Compound	Symmetry	Theory	Remark	Result
La2MnPt3As4	P-4m2	DFT-r2SCAN	-	theoretical VBM–CBM gap 0.00 eV
AgCu$_2$GaTe$_4$	I$\bar{4}$2m	r2SCAN+rVV10	-	average Ag Bader charge 0.11 e; average Cu Bader charge 0.22 e; average Ga Bader charge 0.64 e; average Te Bader charge -0.30 e
AgPdCrO4	Imma	r2SCAN+U shifted to the HSE06 gap	-	theoretical absorption onset relative to the band gap 0.04 eV; direct absorption onset at α = 10 μm⁻¹ 1.85 eV; direct absorption coefficient at 589 nm 23 per μm; ideal solar conversion efficiency of a 0.5 micron thick PV cell without phonon-assisted absorption 30.0 %
TlNdBr$_4$	C2/c	r2SCAN+rVV10	-	energy separation between the two highest valence bands 0.00 eV
Na2AcIrH8	P-3m1	DFT-r2SCAN	-	enthalpy of formation -0.52 eV atom⁻¹
Sc2Pd2Al	C2/c	DFT-r2SCAN	-	DOS at E$_F$ 0.59 per eV per atom
K3GaSe3	P21/c	r2SCAN+rVV10	-	hole effective mass m$_h$* at 10° from [001] 1.8 m₀; b-axis hole effective mass 3.8 m₀; hole effective mass at 10° from the normal to the bc plane 10 m₀
Sr$_2$MgIn$_7$	P$\bar{4}$m2	DFT-r2SCAN	-	EFG V$_{zz}$ (Sr) 1.87 ×10²¹ V/m²; electric field gradient asymmetry η at the strontium nucleus 0.81; Sr quadrupolar coupling constant C$_Q$ (absolute value) 13.8 MHz; highest Sr NQR frequency 2.17 MHz; EFG V$_{zz}$ (Mg) -1.16 ×10²¹ V/m²; electric field gradient asymmetry η at the magnesium nucleus 0.00
AgTeSeBr	P2$_1$/c	r2SCAN+rVV10	-	EFG V$_{zz}$ (Ag) 3.76 ×10²¹ V/m²; electric field gradient asymmetry η at the silver nucleus 0.21; EFG V$_{zz}$ (Te) -87.5 ×10²¹ V/m²; electric field gradient asymmetry η at the tellurium nucleus 0.37; EFG V$_{zz}$ (Se) -35.0 ×10²¹ V/m²; electric field gradient asymmetry η at the selenium nucleus 0.70
CePtGa	Pnma	DFT-r2SCAN	metallic, and in good metals electrons carry most of the heat	bulk/shear modulus ratio 3.61; speed of longitudinal sound waves 3.58 km/s; v$_t$ 1.61 km/s; average sound speed v$_{avg}$ 1.81 km/s; characteristic Debye temperature Θ 197 K; minimum lattice contribution to the thermal conductivity 0.50 W/mK
CsInP	C2/m	r2SCAN+rVV10	-	formation energy relative to the convex hull 0.0 meV/atom; cohesive energy per atom 2.86 eV atom⁻¹; density ρ 4.72 g/cm3
K$_2$CeTe$_3$O$_{12}$	R$\bar{3}$m	DFT-r2SCAN	-	K 3p electron count per atom (filled states) 6.0; band center ε_3p − E$_{VBM}$ of occupied K states -12.02 eV; Ce 5d electron count per atom (filled states) 1.4; band center ε_5d − E$_{VBM}$ of occupied Ce states -2.80 eV; Ce 4f electron count per atom (filled states) 0.9; band center ε_4f − E$_{VBM}$ of occupied Ce states -1.18 eV
Zr4GaSb	P4/mcc	DFT-r2SCAN	-	orbital-resolved DOS at E$_F$ for Zr 4d (eV⁻¹ per Zr atom) 0.61; orbital-resolved DOS at E$_F$ for Ga 4s (eV⁻¹ per Ga atom) 0.008; orbital-resolved DOS at E$_F$ for Ga 4p (eV⁻¹ per Ga atom) 0.21; orbital-resolved DOS at E$_F$ for Sb 5s (eV⁻¹ per Sb atom) 0.016; orbital-resolved DOS at E$_F$ for Sb 5p (eV⁻¹ per Sb atom) 0.079
BaZn2GaAl	I4mm	DFT-r2SCAN	-	Ga 4p electron count per atom (filled states) 3.1; centre of gravity of the occupied Ga 4p states with respect to the Fermi energy -2.08 eV; Al 3p electron count per atom (filled states) 3.0; centre of gravity of the occupied Al 3p states with respect to the Fermi energy -2.19 eV
Cs$_2$TlInF$_6$	Fm$\bar{3}$m	DFT-r2SCAN	-	In 5s electron count per atom (filled states) 0.4; band center ε_5s − E$_{VBM}$ of occupied In states -5.57 eV; In 5p electron count per atom (filled states) 0.6; band center ε_5p − E$_{VBM}$ of occupied In states -4.01 eV; F 2p electron count per atom (filled states) 5.7; band center ε_2p − E$_{VBM}$ of occupied F states -2.80 eV
Hf4MoPd3	P4/mmm	DFT-r2SCAN	-	bulk modulus 161 GPa